compound & symmetry & system & theory & remark & result \\
\hline
hexagonal TaSe$_2$ & P$\bar{6}$m2 & vanadium substituting for Ta (site 1 of 3), 1 in every 12 substituted & r²SCAN & - & largest local spin magnetic moment μ$_{spin}$ 1.742 μB \\
orthorhombic BiSb$_3$SeTe$_5$ & Imm2 & - & r²SCAN & - & ΔE$_f$ 0.00 eV atom⁻¹ \\
tetragonal AlZnCu$_2$Te$_4$ & I$\bar{4}$2m & - & vdW-DF3-opt1 & - & near-Fermi-level density of states (DOS, window half-width ≈ 0.4 eV) 0.445 states/eV per atom \\
tetragonal Mn$_2$KRbF$_6$ & I$\bar{4}$2m & - & PET-OMat-S+D3(BJ) (machine-learned potential) & not the ground state & maximum zone-centre vibrational frequency of the computational cell 490.6 1/cm; ΔH$_{mix}$ relative to KMnF$_3$ (I4/mcm) and RbMnF$_3$ (I4/mcm) 2.322 meV/atom \\
monoclinic Co$_2$Cs$_4$SeS$_3$F$_2$ & Cm & - & PBEsol & - & G$_H$ 29.27 GPa; modulus of elasticity (Hill average) 74.55 GPa; maximum zone-centre vibrational frequency of the computational cell 325.7 1/cm; ΔH$_{mix}$ relative to Cs$_2$CoS$_2$F (P$\bar{3}$m1) and Cs$_2$CoSe$_2$F (P$\bar{3}$m1) 3.874 meV/atom; ν$_{VRH}$ 0.273; longitudinal sound velocity v$_l$ (polycrystalline) 4.130 km/s \\
rhombohedral NbZrPb$_2$O$_6$ & R3m & In$_{\mathrm{Pb}}$ (site 1 of 2), 1 in every 8 substituted & PBEsol & - & substitution energy -0.69 eV \\
monoclinic SnSe$_5$ & C2/m & atomically thin sheet, 4-layer slab & HSE06+D3 & - & calculated band gap E$_g$ 0.94 eV \\
monoclinic Ga$_3$In$_4$Sb$_7$ & Cm & Zn$_{\mathrm{In}}$ (site 1 of 4), 1 in every 12 substituted & r²SCAN & - & substitution energy 0.35 eV \\
monoclinic Nb$_2$S$_3$ & C2/m & - & MACE-MPA-0 (machine-learned potential) & - & G$_H$ 44.63 GPa; modulus of elasticity (Hill average) 107.8 GPa; maximum zone-centre vibrational frequency of the computational cell 342.3 1/cm; ν$_{VRH}$ 0.207; longitudinal sound velocity v$_l$ (polycrystalline) 4.833 km/s; S-wave velocity of the polycrystalline material 2.937 km/s \\
Hf3PdNi2Al3 & P-62m & - & PBEsol & - & near-Fermi-level density of states (DOS, window half-width ≈ 0.4 eV) 0.468 states/eV per atom \\
monoclinic AlGa$_6$P$_3$As$_4$ & Cm & Cd$_{\mathrm{Ga}}$ (site 3 of 6), 1 in every 18 substituted & SevenNet-l3i5+D3(BJ) (machine-learned potential) & - & substitution energy 0.89 eV \\
tetragonal CuPt$_2$ & I4/mmm & (001) slab, thickness t = 16.7 Å & SCAN+rVV10 & - & calculated band gap E$_g$ 0.00 eV \\